First-principles data

| formula | theory | remark | result |
|---|---|---|---|
| ScAl3(100) grown on AuZn(110) | r2SCAN+rVV10 | - | work of separation 2.47 J m-2; shortest distance across the interface 2.49 Å; contact potential difference -1.10 eV |
| Ba5Sb4(100) grown on BaS(100), lattice match 2 | r2SCAN+rVV10 | - | work of separation 0.445 J m-2; shortest distance across the interface 3.27 Å; dipole-induced potential shift at the interface 1.41 eV |
| Fd-3m YPt2(111) on P4/mmm CoPt(101) | r2SCAN+rVV10 | - | work of separation 3.69 J m-2; shortest distance across the interface 2.72 Å; contact potential difference -1.34 eV |
| tetragonal ZrO2(100) grown on CaGeN2(100) | r2SCAN+rVV10 | - | work of separation 2.13 J m-2; shortest distance across the interface 2.12 Å; dipole-induced potential shift at the interface -0.551 eV |
| Pb(111) grown on KNdTe2(0001) | r2SCAN+rVV10 | this method failed a lab check: work of separation | work of separation 0.243 J m-2 |
| LaZn(100) grown on GeSe(100), lattice match 3 | r2SCAN+rVV10 | this method failed a lab check: work of separation | work of separation 2.74 J m-2 |
| hexagonal MoTe2(0001) grown on Ba2TiO4(010) | r2SCAN+rVV10 | - | work of separation 0.287 J m-2; shortest distance across the interface 3.20 Å; dipole-induced potential shift at the interface 0.584 eV |
| LaZn5(0001) grown on KAs(001) | r2SCAN+rVV10 | this method failed a lab check: work of separation | work of separation 0.718 J m-2 |
| SmSI(0001) grown on NaScO2(10-14) | r2SCAN+rVV10 | - | work of separation 0.240 J m-2; shortest distance across the interface 3.38 Å; dipole-induced potential shift at the interface -0.110 eV |
| P63/mcm Hf5Ge3(10-10) on Pa-3 CuS2(110) | r2SCAN+rVV10 | - | work of separation 4.24 J m-2; shortest distance across the interface 2.29 Å; contact potential difference -1.73 eV |
| Pm-3m Ca3PN(110) on I-42d CuGaS2(101) | r2SCAN+rVV10 | - | work of separation 1.43 J m-2; shortest distance across the interface 1.85 Å; dipole-induced potential shift at the interface -2.16 eV |
| Ta(110) grown on CaS(100) | r2SCAN+rVV10 | this method failed a lab check: work of separation | work of separation 1.22 J m-2 |